Calculated properties

## m-hafnium oxide, F-H pair (F_O–Hᵢ), on the O site with 4 Hf neighbours at a mean 2.20 Å, net spin 1 μB at charge -1 and 0 μB at charge -2, in a metastable form at charge -1
DFT-r2SCAN results
remark: it has rearranged away from the named sites; one charge is never the lowest (negative U); the host also self-traps holes; such values missed their lab check
emission width at 0 K (hole capture at charge -2): 0.47 eV

## β-silicon nitride, Si antisite on the N site (Si_N), on the N site with 3 Si neighbours at a mean 1.73 Å, net spin 1 μB at charge +2 and 0 μB at charge +1
DD-r²SCAN results
remark: such values missed their lab check
emission width at 0 K (electron capture at charge +2): 0.67 eV

## diamond cubic silicon (Fd3̄m), substitutional Ni atom (Ni_Si), net spin 0 μB at charge 0 and 1 μB at charge -1
DFT-HSE06 results
remark: the spin is unsure; such values missed their lab check
emission width at 0 K (electron capture at charge 0): 0.12 eV

## 2H-aluminum nitride, Cd-for-Al substitution (Cd_Al), net spin 2 μB at charge +1 and 1 μB at charge 0
DFT-HSE06 results
remark: such values missed their lab check
emission width at 0 K (electron capture at charge +1): 0.43 eV

## monoclinic InGaZnO₄ (IGZO) (P2/m), N at an interstitial site (Nᵢ), with its cations ordered, net spin 0 μB at charge +3 and 1 μB at charge +2
DD-r²SCAN results
remark: an unsure charge correction; such values missed their lab check
emission width at 0 K (electron capture at charge +3): 0.57 eV

## zinc-blende SiGe, Cr-for-Si substitution (Cr_Si), an ordered alloy, net spin 2 μB at charge 0 and 3 μB at charge -1
DD-r²SCAN results
remark: may be a broken-symmetry spin state; such values missed their lab check
emission width at 0 K (electron capture at charge 0): 0.08 eV
emission width at 0 K (hole capture at charge -1): 0.10 eV

## diamond-cubic germanium (Fd3̄m), substitutional Co atom (Co_Ge), net spin 1 μB at charge 0 and 2 μB at charge -1
DD-r²SCAN results
remark: may be a broken-symmetry spin state; depends on the cell's size; such values missed their lab check
emission width at 0 K (electron capture at charge 0): 0.05 eV
emission width at 0 K (hole capture at charge -1): 0.03 eV

## monoclinic ZrO2 (P21/c), Si on Zr's site, net spin 1 μB at charge -1 and 0 μB at charge -2
DD-r²SCAN results
remark: a lower electronic state was found; the host also self-traps holes; such values missed their lab check
emission width at 0 K (hole capture at charge -2): 0.65 eV